Calculated properties

Q: What does r²SCAN give for KLaCu$_2$As$_2$ [P-3m1]?
A: The bulk modulus B$_0$ is 51 GPa.

Q: What does r2SCAN+rVV10 give for SrZn$_2$O$_3$ [Immm]?
A: The bulk modulus B$_0$ is 138 GPa.

Q: What does r²SCAN give for NiVO$_4$ [C2/m]?
A: The bulk modulus B$_0$ is 145 GPa.

Task: estimate the r²SCAN result for MgAl2SiN4 [I-42m].
Answer: bulk modulus B$_0$ 202 GPa